r2SCAN+rVV10 predicts that the reaction 1/2 S2(g) → S(surface) on W(110) surface carrying 7.1 adsorbed sulfur atoms per nm², with no termination before adsorption (0.85 nm² slab cell) (remark: this method missed its lab check) has a mean differential reaction energy over the range from zero to this coverage of -3.90 eV and a ΔEr averaged over the coverage interval starting at 4.7 nm⁻² and ending at this coverage of -3.56 eV. PBEsol predicts that Hf0.5Zr0.5O2 (polar orthorhombic Pca2₁) doped with Ba on 6.25% of the cation sublattice and charge-balanced by vacancies on 3.12% of O sites ((001) epitaxial film, 0% biaxial strain, alloy modeled by one Hf15Zr15Ba2O62 SQS) (remark: not checked against measurements) has an a-axis length of 5.286 Å, a lattice constant b of 5.033 Å and a lattice constant c of 5.115 Å. PBEsol on HSE06 geometries gives a boron substitutional next to a silicon substitutional in diamond (C) (charge 0, spin 1/2, about C3v symmetry, nucleus: Si with 3 C at 1.73 Å and 1 B at 1.83 Å, part of the defect, 1.83 Å from the atom with the most spin) a net unpaired spin inside the atomic Voronoi polyhedron of 0.159 electrons. r2SCAN+rVV10 predicts that the band of the rock of CH3 bonded to C (mixed with the rock of CH2 bonded to C and N; the lower in wavenumber of 2 such; 2 modes per cell) at the reacting site after the step Hf(NEtMe)4 → Hf(NEtMe)3* + NEtMe* on dehydroxylated α-quartz SiO2(0001) with a siloxane-bridge termination (1.4 nm² per periodic cell) (remark: the product may have lower forms) has a fraction of the band's vibrational character from the assigned motion of 46 %. rev-vdW-DF2 gives MoOBr adsorbed on silicon-terminated Mo3Si(110) after deposition of 17.7 at./nm² of silicon (slab cell with a surface area of 1.35 nm²) (remark: the surface itself rearranges; the search may have missed a lower arrangement of the layer) a net charge of the adsorbed species by Bader analysis of -1.01 e, a ΔΦ (after minus before adsorption) of 0.36 eV and a highest-frequency harmonic mode of the adsorbate of 646 cm^-1. PBEsol on HSE06 geometries predicts that interstitial H (charge -1; 3.0 Å into the amorphous Hf0.5Zr0.5O2 from the interface; nearest its centre are H at 0.0 Å, Zr at 2.0 Å and Zr at 2.1 Å) in a stack of a-Hf0.5Zr0.5O2 on a-SiO2 (remark: atoms' shifts narrowly missed their lab check; one small model of the interface) has a defect-induced Zr 3d core-level binding-energy shift without final-state effects, for an individual atom 3.8 Å from the defect centre of -0.22 eV. r2SCAN gives a Zn atom (bonded to 4 O; 3.69 Å from the defect) at an O vacancy (charge 0; the missing O was bonded to 3 Ga; nearest metals Ga at 1.5 Å, Ga at 1.9 Å, Ga at 2.1 Å, Zn at 3.2 Å and Zn at 3.6 Å) in amorphous GaZnO_x (Ga/Zn = 1/1) (remark: such values missed their lab check; a learned potential made the glass; includes a lasting rearrangement of the glass) an electric quadrupole interaction constant C_Q(⁶⁷Zn) of -16.9 MHz and an electric field gradient asymmetry parameter of 0.29. HSE06 on r2SCAN+rVV10 geometries predicts that a free-standing ZrO2 slab (parent phase: cubic Fm-3m, orientation: (100), cation layers: 6) (1 H2O(ads) per side per cell, cell area 26 Å²) (remark: not checked against measurements; the film left that phase as it relaxed, and what it became depends on the search; sensitive to the arrangement of H) has a magnitude of the vacuum-level step across the film of 0.00 eV. transition-state theory with Eckart tunneling on ωB97M-V//ωB97X-D3(BJ) gives the gas-phase reaction Si(OCH3)3(CH2CH2CH3) + cyclo[NHSiH2NHSiH2] → Si(OCH3)2(CH2CH2CH3)(NHSiH2NHSiH2OCH3) (second reactant: a molecular model of a silazane ring of two Si; surface modeled: silicon nitride) (remark: not checked against measurements; a structure keeps a stray imaginary mode; a lower saddle may exist) a log10(k∞/k_coll) at 100 °C of -10.9, a log10(k∞/k_coll) at 200 °C of -10.3, a log10(k∞/k_coll) at 300 °C of -9.9 and a log10(k∞/k_coll) at 400 °C of -9.6. PBEsol on rescaled r2SCAN geometries gives decohesion at a (111) layer of interstitial oxygen atoms in Ir (Fm-3m, No. 225) (oxygen sheet concentration 3.91/nm², equivalent to 1 in every 4 primitive planar cells, neutral supercell, split at an interlayer distance of 2.22 Å) (remark: not checked against measurements) a change in rigid work of separation per O atom relative to the pure crystal of -2.96 eV, an ideal cleavage strength (rigid separation, estimated at the opening where the r2SCAN stress peaks) of 31.7 GPa and a relative shift of the maximum traction from the pure-crystal value, estimated at the opening of maximum traction in r2SCAN of -29.1 %. r2SCAN on HSE06 geometries predicts that Ag on Zn's site next to N on O's site in wurtzite ZnO (P63mc) (charge +2, spin 1, about Cs symmetry, nucleus: O with 1 N at 1.26 Å and 2 Zn at 2.11 Å, 1.26 Å from the atom with the most spin) (remark: in a test radical the isotropic part was over 25% off the all-electron value) has an isotropic ¹⁷O HFCC of -34.0 MHz and a ¹⁷O anisotropic HFCC A_aniso (A∥ = A_iso + 2A_aniso) of 21.1 MHz. LC-ωPBE-D3(BJ)/SMD//B3LYP-D4 gives the aqueous cleavage of the Sc-N bond of ScCl2(H2O)-NHSc(OH)2(H2O) (a cluster model of ScN) by water (3 further explicit waters, in pure water, hydrolysis) (remark: this method missed its lab check; the change with temperature is unreliable; the metal has fewer neighbors than in many solids, so may react far more easily than its film; the metal may hold too few waters; ωB97M-V's barriers on metals are below measured ones; forms with a further bridge, which can be much lower, were left out) a log10 k (Eyring, per bond, k in s⁻¹, 80 °C, pure water) of 3.2 and a log10 k (Eyring, per bond, k in s⁻¹, 160 °C, pure water) of 4.8.